rev-vdW-DF2 gives W(110) with adsorbed AlH₃Br a minimum adsorbate–surface Al–W distance of 2.70 Å, a minimum adsorbate–surface H–W distance of 1.81 Å, a d(Al–Br) in the adsorbate of 2.27 Å and a longest intra-adsorbate Al-H bond length of 1.84 Å.